O9Pr2W2 (P21/c) | r²SCAN shifted to the HSE06 gap (remark: 4f levels left out) | direct-transition absorption onset at α = 1 × 10⁴ cm⁻¹: 4.79 eV | theoretical offset of the absorption onset above the band gap: 0.00 eV | direct-transition absorption onset at α = 10 × 10⁴ cm⁻¹: 4.83 eV | direct-transition absorption coefficient α(589 nm): 0.00 per μm | ideal PCE at 0.5 μm absorber thickness (direct transitions only): 0.0 %
INaO3 (Pnma) | r2SCAN | electron effective mass mn* (density of states): 2.4 mₑ | NC (300 K): 9.3e+19 cm^-3 | energy distance from the lowest conduction band to the next: 0.00 eV | hole effective mass: 2.4 mₑ | valence-band density-of-states effective mass: 3.8 mₑ | Nv at 300 K: 1.9e+20 cm^-3
CdCl6NaV (P-31c) | r²SCAN+U+rVV10 shifted to the HSE06 gap | index of refraction at 589 nm for light polarized perpendicular to the c-axis: 1.87 | nc(589 nm): 1.83
C54 TiGe2 (Fddd) | r2SCAN | plasma energy: 5.02 eV | root-mean-square Fermi velocity: 6.88 ×10⁵ m/s | electrical resistivity times electron MFP: 14.3 ×10⁻¹⁶ Ω m² | smallest principal plasma frequency: 4.91 eV | ωp,max: 5.17 eV | product of resistivity and electron mean free path along the most favourable axis: 12.7 ×10⁻¹⁶ Ω m²
Ag2FeO6Te (P21/c) | HSE06 | maximum magnitude of the atomic-sphere moment μ(Fe): 4.02 μ_B | maximum magnitude of the atomic-sphere moment μ(Ag): 0.25 μ_B | maximum magnitude of the atomic-sphere moment μ(O): 0.21 μ_B
O8PaPu2 (P1) | r²SCAN shifted to the HSE06 gap | theoretical offset of the absorption onset above the band gap: 0.15 eV | direct-transition absorption onset at α = 10 × 10⁴ cm⁻¹: 3.67 eV | direct-transition absorption coefficient α(589 nm): 0.00 per μm | ideal PCE at 0.5 μm absorber thickness (direct transitions only): 11.7 %
monoclinic wolframite NbO4Sc | r2SCAN | bulk/shear modulus ratio: 2.61 | longitudinal wave speed cL: 7.53 km s⁻¹ | transverse wave speed cT: 3.79 km s⁻¹ | average sound velocity: 4.25 km s⁻¹ | θD: 559 K | amorphous limit of the lattice thermal conductivity: 1.6 W m-1 K-1
Ca2InO8Rh3 (R3m) | r2SCAN | electric field gradient (EFG) Vzz at indium nuclei: 7.21 ×10²¹ V/m² | EFG asymmetry (In): 0.00 | In NQCC (absolute value): 135 MHz | highest NQR transition frequency for In: 22.4 MHz | electric field gradient (EFG) Vzz at rhodium nuclei: 8.54 ×10²¹ V/m² | EFG asymmetry (Rh): 0.32
Ba3I2Pd (Immm) | r²SCAN+rVV10 | bandgap calculated with spin–orbit coupling (SOC): 0.00 eV
BaInSnSr (Amm2) | r2SCAN | D(EF) with spin-orbit interaction: 0.43 per eV per atom
Au6Cu2Ga (P42/mnm) | r2SCAN | average Bader charge of Cu: 0.40 e | average Bader charge of Au: -0.27 e | average Bader charge of Ga: 0.82 e
krieselite (Al2F2GeO4) | r2SCAN | electric field gradient (EFG) Vzz at aluminum nuclei: -1.03 ×10²¹ V/m² | EFG asymmetry (Al): 0.08 | Al NQCC (absolute value): 3.65 MHz | highest NQR transition frequency for Al: 1.09 MHz | electric field gradient (EFG) Vzz at germanium nuclei: -1.96 ×10²¹ V/m² | EFG asymmetry (Ge): 0.33
Al5CaSc4 (P4/mmm) | r2SCAN | L*: 81 | CIELAB a*: -1 | CIELAB b*: 2 | C* value in CIELAB color space: 2
CeCl6Na2 (R-3) | r²SCAN+rVV10 | electric field gradient (EFG) Vzz at sodium nuclei: 0.22 ×10²¹ V/m² | EFG asymmetry (Na): 0.00 | Na NQCC (absolute value): 0.548 MHz | highest NQR transition frequency for Na: 0.274 MHz | electric field gradient (EFG) Vzz at cerium nuclei: 6.17 ×10²¹ V/m² | EFG asymmetry (Ce): 0.00
YMg5Rh6 (Cmmm) | r2SCAN | theoretical Eg: 0.00 eV
Cr2GaS8Ti2 (Imm2) | r2SCAN | stiffness matrix element C44: 48.0 GPa | stiffness matrix element C55: 47.1 GPa | stiffness matrix element C66: 34.2 GPa